Compound & Symmetry & System & Method & Result \\
\hline
monoclinic AlGa$_4$InSb$_6$ & #3 & neutral missing antimony atom (VSb) (next to 1 Al, 2 Ga and 1 In), 24 atoms/cell & r2SCAN+D3(BJ) & calculated HOMO-LUMO gap 0.000 eV \\
PbO2 & C2/m & (100) surface, 7.8 Å film & r2SCAN+rVV10 & ionization potential (IP) 7.8 eV \\
(001)-oriented cubic IrLaGe surface & #198 & slab thickness = 6.5 Å & vdW-DF2 & D(E) averaged from about 0.2 eV below to about 0.2 eV above E$_F$ 0.722 states/eV per atom \\
(110)-oriented tetragonal Pt$_4$Rh surface & #87 & slab thickness = 8.7 Å & SOGGA & electron work function 5.3 eV \\